BEEF-vdW predicts that Al2Rh (space group Cmcm, No. 63) has a DOS within ~0.2 eV of EF of 0.295 states/eV per atom.
PET-OMat-S (machine-learned potential) gives C9Si (space group R3m) a mean atomic volume of 6.6 Å³ per atom.
DFT (PBEsol) gives Ti2Si3C5 (space group Imm2) (remark: doubtful) an orientationally averaged effective hole mass (harmonic average) of 0.811 m₀.
DFT-LDA predicts that BaCaCu2P2 (space group P-3m1) (remark: doubtful: it includes the strain energy of another functional's geometry) has a formation energy from the elements of -0.85 eV atom⁻¹.